DFT results

Cd3Se2Te in I-4m2 | Stillinger-Weber (force field) | average volume per atom 29.7 Å3/atom
InAlSe3 in R3c | PET-OMAD-S (machine-learned potential) (remark: without LO-TO splitting) | highest phonon wavenumber at q = 0 (without LO–TO splitting) 286 cm^-1
Zr2TaIr in P4_2/mmc, No. 131, in the unit cell of Ti2TaIr | PBEsol | density of electronic states g(E) within roughly 0.2 eV on either side of the Fermi level 0.749 states/eV per atom
ordered LaP0.25As0.25Sb0.5 in P2/m, No. 10 | r2SCAN | lattice parameter along the a axis 7.751 angstrom | b 4.475 angstrom | lattice constant c 7.808 angstrom | crystal density 5.880 g/cc | average nearest-neighbor distance 3.132 angstrom | β (conventional cell) 109.3 degrees
CoNi2 in I4/mmm, No. 139, +1% biaxial strain in (001), no Poisson relaxation | optB88-vdW | density of electronic states g(E) within roughly 0.2 eV on either side of the Fermi level 1.082 states/eV per atom | Fermi velocity averaged over the Fermi surface 3.156 10⁵ m/s | spin polarisation of the electronic states near the Fermi level -70.85 % | max. atomic spin moment m_s 1.703 μB | E_strain 2.899 meV/atom | average in-plane stress (σ_xx + σ_yy)/2 (tensile > 0) 4.357 GPa
Pb3Hg3SeTe5 in Pmm2 | HSE06 | calculated band-gap energy 0.83 eV
InHCl in I4/mmm, No. 139 | mBJ | calculated band-gap energy 3.41 eV
Zn3CoN in P4/mmm, No. 123, under uniaxial strain of +2% in the [001] direction, other dimensions fixed | r2SCAN | lowest optical-branch frequency at the BZ center (negative for an imaginary mode) -104.6 cm^-1
VMnSi2 in F-43m | r2SCAN (remark: doubtful) | lowest optical-branch frequency at the BZ center (negative for an imaginary mode) 95.01 cm^-1
ordered Ge0.1Si0.9 in Imm2, No. 44 | PET-OMAD-S (machine-learned potential) | elastic Debye temperature θ_D 522.1 K
CdHgZn2Te3Se in Cm | Stillinger-Weber (force field) | bulk modulus 53 GPa
AlClI2 in P1, No. 1 | HSE06+D3(BJ) | average volume per atom 30.3 Å3/atom
Mn2Co3Al in Cmmm, No. 65, +2.25% biaxial strain in (100), no Poisson relaxation | WC | density of electronic states g(E) within roughly 0.2 eV on either side of the Fermi level 0.528 states/eV per atom | spin polarisation of the electronic states near the Fermi level 71.22 % | max. atomic spin moment m_s 2.859 μB
ordered In0.25Al0.75P0.5Sb0.5 in Cm, No. 8, sheared by +2.25% between the [010] and [001] axes | HSE06 | average nearest-neighbor distance 2.475 angstrom | shortest Sb–neighbor distance in the first coordination shell 2.600 angstrom | distance from Sb to its farthest first-shell neighbor 2.755 angstrom
Hf2N2O in I4/mmm | PET-OMAD-S (machine-learned potential) | elastic stiffness constant C44 20.19 GPa | isotropic Poisson ratio (VRH) 0.386 | speed of sound (longitudinal, polycrystalline) 5.313 km/s | polycrystalline transverse sound velocity 2.292 km/s | elastic Debye temperature θ_D 299.8 K
CsCa4As3 in P4/mmm, No. 123 | TPSS | electron effective mass m* 0.37 m₀